Crystal; Space group; System; Method; Remark; Result
hydroxyl-terminated m-HfO2(-111) with 2.3 terminal and 2.3 bridging OH groups per nm²; -; etch step *Hf + *OH + HF(g) + HF(g) → *Hf-F + HF(g) + H2O(g) (HF turning OH into H2O, with a second HF as the proton's relay), simulation cell with a 1.31 nm² cross-section parallel to the surface; ωB97M-V//r2SCAN+rVV10; not checked against measurements; "reaction energy at infinite separation of both reactants and products -0.20 eV; most favorable ΔE_r among the sites examined, with reactants and products both at infinite separation -0.53 eV; reaction energy before product desorption, relative to the separated reactants -2.61 eV"
lone C ad-atom directly on GaAs(110), with no layer in between; -; -; HSE06//r2SCAN+rVV10; "the same calculation in r2SCAN+rVV10 missed its lab check on barriers; the adatom is metastable, as it's lower once it enters or rearranges the surface; it may sink or react before it hops; assumes that the spin changes freely along the path"; "adatom migration barrier for hopping in the most favourable direction 1.053 eV; surface migration energy by the hopping mechanism, second easiest direction 2.163 eV"
amorphous SiO2 with 4.1 OH per nm²; -; band of the O-H stretch of OH bonded to Si (2 modes per cell) at the reacting site after the step O-H* + O-Ru(C5H5)* → (O)2Ru* + CpH (earlier: RuCp2 binds at O-H and loses Cp as CpH), 1.5 nm² cell; r2SCAN+rVV10; "such values missed their lab check in r2SCAN+rVV10; one small patch, and a learned potential made the glass; the product may have lower forms"; "ω_harm (intensity-weighted mean) 3843 cm⁻¹; band position with Morse anharmonic correction 3659 cm⁻¹; harmonic wavenumber with deuterium substituted for hydrogen 2799 cm⁻¹"
Mg on Ga's site with added H near the interface of Si3N4 on the polar faces of Al0.25Ga0.75N; -; 3.1 Å into Al0.25Ga0.75N from its metal-face (0001) plane, which forms interface 1 with Si3N4; HISS; "one site in one model; shallow levels aren't counted; its depth differs with its charge"; stable charge state across the Al0.25Ga0.75N band gap 0.00 e
a-In–Ga–Zn–O with cation ratio In:Ga:Zn = 10:1:1; -; "O atom (bonded to 2 In and 1 Ga; 3.68 Å from the defect) at an O vacancy holding one H (charge -1; as H on metal; the missing O was bonded to 3 In and 1 Ga; nearest metals In at 1.8 Å, Ga at 1.9 Å, In at 2.4 Å, In at 2.8 Å and In at 3.4 Å)"; r2SCAN meta-GGA; "such values missed their lab check; a learned potential made the glass; it may ionize in a larger cell; metals trap two of the electrons, and in HSE06 such forms are almost never as stable as charge +1"; "¹⁷O quadrupolar coupling constant C_Q 5.44 MHz; EFG asymmetry parameter η 0.36"
clean AlAs(001) with the β form of the centred (4×4) reconstruction; -; reaction SiH4(g) → SiH3* + H* (dissociative adsorption) at the two atoms of one dimer (bare As and bare As), centre dimer within its dimer block, A = 1.28 nm²; RPBE//r2SCAN+rVV10; "not checked against measurements; other bonds change too"; reaction energy relative to the separated reactants 1.21 eV
a-In–Ga–Zn–O with cation ratio In:Ga:Zn = 1:2:1; -; "O atom (bonded to 2 In and 1 Ga; 3.32 Å from the defect) at an O vacancy with one H 2.3 Å away (charge -1; as H on metal; the missing O was bonded to 1 In, 2 Ga and 1 Zn; the metals nearest to the vacant site are Ga at 1.6 Å, In at 1.7 Å, Ga at 2.5 Å, Zn at 2.6 Å and In at 3.7 Å)"; r2SCAN meta-GGA; "such values missed their lab check; a learned potential made the glass; metals trap two of the electrons, and in HSE06 such forms are almost never as stable as charge +1"; "¹⁷O quadrupolar coupling constant C_Q 4.21 MHz; EFG asymmetry parameter η 0.45"
hydroxylated m-ZrO2(-111) slab with 4.5 bridge-bonded OH per nm² of surface; -; "C atom (bonded to 3 H and N; one of 8 alike) of intact adsorbed Ti(NMe2)4, θ = 0.75 nm⁻²"; r2SCAN+rVV10; a bond of the surface opens; "shortest C–H bond 1.09 Å; d_max(C–H) 1.10 Å; length of the C–N bond 1.44 Å; height relative to the topmost heavy atom of the surface before adsorption 1.6 Å"
clean GaN(10-10) surface; -; ordered monolayer of the thiol C12H10S (R-SH → RS* + H*, R = biphenyl-4-yl, H* on a surface anion), packing density 2.43 molecules/nm², 2 per supercell; rev-vdW-DF2; "this kind of calculation missed its lab check; such tilts were far too large"; average chain tilt angle with respect to the surface normal 58.5 °
gaseous IrCp(CO)(thf); -; name: carbonyl(cyclopentadienyl)(tetrahydrofuran)iridium; binary-encounter-Bethe (BEB) theory on Hartree-Fock orbitals with an ωB97M-V threshold; not checked against measurements; "total ionisation cross section σ_ion for 8 eV electrons 0.685 Å²; total ionisation cross section σ_ion for 10 eV electrons 1.61 Å²; total ionisation cross section σ_ion for 12 eV electrons 3.16 Å²; total ionisation cross section σ_ion for 15 eV electrons 5.79 Å²; total ionisation cross section σ_ion for 20 eV electrons 11.7 Å²; total ionisation cross section σ_ion for 30 eV electrons 21.1 Å²"
GaP; -; interstitial Pd, μ_i = μ_i(pure element) for every species; HSE06 hybrid DFT; "a lower state may be missing; a hybrid suits this metal reservoir poorly; not checked against measurements"; "formation energy for E_F in the middle of the band gap 1.04 eV; q minimizing the formation energy E_f(q) at E_F = E_g/2 above the VBM 0.00 e; formation energy (charge +1, Fermi level at VBM) 0.94 eV; formation energy (charge 0, Fermi level at VBM) 1.04 eV"
SiOₓ glass (x = 1.5, simulated as Si44O66); -; reaction Si-Si + H2 → Si-H + H-Si of one molecule with one Si-Si bond, at one 2.34 Å bond picked as typical, with the attacked Si bonded to 2 O and 2 Si, and the leaving Si to 4 Si at angles of 96°, 97° and 104° to the bond, at the transition state; r2SCAN+rVV10; "the glass is a bond-switching model; other bonds change too"; "imag. freq. (rest of host fixed) 612 cm⁻¹; d(Si_attacked–Si_leaving) 2.68 Å; Si–H distance (attacked atom to the molecule's attacking atom) 1.76 Å; distance between the molecule's attacking and transferred hydrogen atoms 1.28 Å; d(Si_leaving–H_transferred) 1.68 Å"
bare Si(001)-2×1; -; band of the wag of GeH2 bonded to two Ge (one mode per cell) at the reacting site after the step Ge2H6(g) → Ge2H5* + H* (at the two atoms of one dimer (bare Si and bare Ge)), cell covering 2.4 square nanometres; DFT (PBEsol); "not checked against measurements; the product may have lower forms; rough, from few k-points"; in-plane IR intensity per cell (x + y) 550 km/mol
β-Si3N4(0001) at surface densities of 6.0 F nm⁻² and 6.0 NH nm⁻²; -; "etch step (*N)SiF3 + CH3F(g) → *N(CH3) + SiF4(g) (CH3F breaking the last Si-N back bond; once the site has reacted with 2 HF), computational cell spanning 1.50 nm² in the surface plane"; rev-vdW-DF2//r2SCAN+rVV10; r2SCAN+rVV10 missed its lab check on barriers; "reaction barrier measured from the adsorbed initial state 2.95 eV; relative TS energy (separated reactants = 0) 2.57 eV; reverse barrier height measured from the adsorbed product state 3.63 eV; effective barrier (largest energy rise from an earlier to a later state along the pathway, including desorption) 2.95 eV"
amorphous In-Ga oxide (In:Ga = 3:1); -; "O atom (of a hydroxyl; neighbours In at 2.14 Å (which has 6 O), In at 2.16 Å (5 O); H at 0.991 Å; 0.99 Å from the defect) at interstitial H (charge -1; as a hydroxyl; nearest metals Ga at 2.4 Å, In at 2.4 Å, In at 2.5 Å, In at 2.7 Å and In at 3.5 Å)"; LAK on r2SCAN geometries; "such values missed their lab check; a learned potential made the glass; metals trap two of the electrons, and in HSE06 such forms are almost never as stable as charge +1; includes a lasting rearrangement of the glass; the sign means little, as η is near 1"; "¹⁷O quadrupolar coupling constant C_Q -4.95 MHz; EFG asymmetry parameter η 0.80"
bare Mo(110); -; "band of the rock of CH3 bonded to C (mixed with the twist of CH2 bonded to C and Zn; the highest in wavenumber of 5 such; one mode per cell) at the reacting site after the step ZnEt2 → ZnEt* + Et*, 1.1 nm² cell"; rev-vdW-DF2; "not checked against measurements; the product may have lower forms"; IR intensity per cell with the field normal to the surface 0.0 km/mol
wurtzite BeO; P63mc; Ca substituting for Be; r2SCAN with HSE06 band edges + a polaron self-interaction correction; "the carriers may be the host's own; such peaks were too low in GaN"; luminescence band maximum for radiative capture of an electron by the defect with charge +1 6.91 eV
gold (100) surface, bare before adsorption, with 8.9 × 10¹⁴ Cl atoms/cm² adsorbed; -; removal of one surface atom as AuCl3(g), simulation cell with a 1.34 nm² cross-section parallel to the surface; r2SCAN+rVV10; "not checked against measurements; a rebuilt layer, which a real surface needn't reach; an upper bound"; removal energy at the easiest site found, with any ligands taken from the surface 2.10 eV
a-GaZnO (Ga:Zn = 1:1); -; O atom (neighbours Ga at 1.85 Å (which has 4 O), Zn at 2.03 Å (4 O), Zn at 2.04 Å (4 O), Zn at 2.07 Å (5 O)), pristine, quenched model 8, 1 eV broadening, energies calibrated against the measured ZnO peak; r2SCAN with a full core hole; "such values missed their lab check; a learned potential made the glass"; "O K-edge absorption onset at a cross section of 0.25 Mb 532.59 eV; center of mass of the O K-edge XAS spectrum between 528 and 548 eV 538.58 eV; E_peak (O K-edge XAS, peak 1 of 2) 534.7 eV; O K-edge photoabsorption peak location (no. 2 of 2) 541.1 eV"
adsorption system of BF3 on hydroxylated In2O3(111) (bixbyite), 3.4 bridging OH nm^-2; -; molecular adsorption, coverage 0.56 nm⁻²; HSE06-D3//r2SCAN+rVV10; not checked against measurements; E_slab+ads − E_slab − E_ads,free -2.11 eV
reaction Ir(EtCp)(cod)* → Ir(cyclo[C(CHCH3)CHCHCHCH])(cod)* + H* on Ir(111) precovered with 3.7 CO per nm²; -; 1.61 nm² cell, cod: 1,5-cyclooctadiene; r2SCAN+rVV10//rev-vdW-DF2; "the same calculation in rev-vdW-DF2 missed its lab check on clean surfaces' barriers; it binds differently on the clean surface"; change in transition-state energy from the clean surface, with both energies relative to the gas 0.01 eV
the reaction HCHO* → HCO* + H* on Ru(0001) precovered with 1.3 dmpd per nm²; -; 1.59 nm² cell, dmpd: 2,4-dimethylpentadienyl; optB88-vdW//rev-vdW-DF2; "the same calculation in rev-vdW-DF2 missed its lab check on clean surfaces' barriers; any barrier to entering the layer is left out"; TS energy vs. gas-phase reactant -1.07 eV
monolayer HfSSe on monolayer HfSe2, Se-Hf-S from the bottom, in AbC AbC stacking; -; stacking notation starts at the bottom, capitals mark anions, common in-plane lattice imposed on the layers; HSE06 on r2SCAN+rVV10 geometries; not checked against measurements; theoretical E_gap 1.14 eV
reaction Al(CH3CH(CH2)CH3)3* + Ni(tmeda)Cl2* → Al(CH3CH(CH2)CH3)3Cl* + Ni(tmeda)Cl* on Al-terminated Ni2Al3(10-11); -; tmeda: tetramethylethylenediamine; r2SCAN+rVV10//rev-vdW-DF2; "the same calculation in rev-vdW-DF2 missed its lab check; the barrier may be far too high, as the path may not begin at the reactant's lowest pose; only an estimate, as no saddle converged"; barrier height from the separately adsorbed reactants 0.55 eV
thermal atomic layer deposition of CoAl from Co2(CO)8 followed by Al(CH3)3 on the mixed Al/Co-terminated CoAl(110) surface; -; doses: 10 Pa for 2 s then 100 Pa for 10 s, with 5 s purges; a mean-field microkinetic model on RPBE//rev-vdW-DF2 (worse than guessing on published processes); "this model missed its lab check; growth from the precursor alone may be false; the model has no sink for the precursor's carbon, so any that stays limits growth; unlimited, CVD-like growth from an endless supply of gas, off the film's composition, with solid C favoured; not yet steady"; "net GPC (Al, 200 °C) 0.00 atoms/nm²; net GPC (Co, 200 °C) 7.1 atoms/nm²"
an S vacancy with added F near the interface of amorphous Al2O3 on monolayer MoS2; -; 1.5 Å into the monolayer MoS2 from interface 1; r2SCAN+rVV10; "one site in one model; not checked against measurements"; "energy released on binding a free F atom, with the defect in charge state 0 both before and after 4.49 eV; binding energy (positive if bound) relative to a free F atom, Fermi level at the VBM of monolayer MoS2 5.60 eV; E_bind (free F atom reference, >0 = bound), E_F at midgap of single-layer MoS2 4.74 eV"
single Cu adatom on Al(111) with Ag in a quarter of its top layer; -; -; RPBE; "the same calculation in r2SCAN+rVV10 missed its lab check on metal adatoms; the added element's arrangement is assumed"; E_b of the adatom relative to the free atom (negative = bound) -2.351 eV
bare α-Al2O3 (0001) substrate; -; Si atom (bonded to 3 O of the surface) of reacted SiCl2 (split into Si (on O) and 2 × Cl (on Al)), θ = 0.73 nm⁻²; r2SCAN ΔSCF on r2SCAN+rVV10 geometries; "not checked against measurements; other products may be lower"; "shift in Si 2p3/2 core ionisation energy relative to silicon attached to 2 Cl in SiCl2 gas -2.89 eV; ΔBE_initial(Si 2p3/2) vs. Si bonded to 2 Cl in SiCl2(g) -1.79 eV; core-hole screening part of the Si 2p3/2 CLS relative to Si coordinated to 2 Cl in an isolated SiCl2 molecule -1.10 eV"
a-InZnO (In:Zn = 5:1); -; "In atom (bonded to 4 O and 1 H; to 5 O without the defect; 2.05 Å from the defect) at an O vacancy holding two H (charge 0; as two H on metals; the missing O was bonded to 2 In and 1 Zn; nearest metals Zn at 1.9 Å, In at 2.2 Å, In at 2.4 Å, Zn at 3.2 Å and In at 3.4 Å)"; r2SCAN meta-GGA; "not checked against measurements; a learned potential made the glass; the structure isn't a minimum in HSE06; with the core hole its sign may differ"; "initial-state In 1s core-level binding energy shift relative to the In average in the defect-free film 0.49 eV; initial-state In 1s core-level shift (CLS) from the same atom's binding energy in the pristine structure 0.61 eV"
a single In adatom on W(110); -; -; r2SCAN+rVV10; -; "minimum adatom–W distance at the TS of the lowest-barrier hop 2.83 Å; h_TS of the easiest hop (zero at the clean surface's outermost atom) 2.45 Å; Bader charge in the transition state (TS) of the easiest hop 0.20 e; absolute Hirshfeld spin moment of the adatom at the saddle point of the easiest hop 0.00 μB"
RuAl(110) bearing 9.0 F per nm² on the terrace; -; etch step *RuF4 + *F → RuF5(g) (the Ru is an adatom, and takes F from the terrace), simulation cell with a 1.00 nm² cross-section parallel to the surface; r2SCAN+rVV10; "its electronic state is in doubt; other bonds change too; r2SCAN+rVV10's magnetism here may be an artefact"; ZPE correction to the activation energy (from the start of the reaction path) -0.02 eV
clean IrO2(110) surface with an adsorbed Cu_4 cluster; -; putative global minimum, unreacted with the surface; RPBE; "the same calculation in r2SCAN+rVV10 missed its lab check; the thin slab distorts"; "per-atom energy with the bulk metal as zero 0.29 eV; cluster binding energy per atom with respect to atoms in vacuum (> 0 if bound) 2.75 eV; fragmentation energy into adsorbed clusters of 2 and 2 atoms 0.18 eV"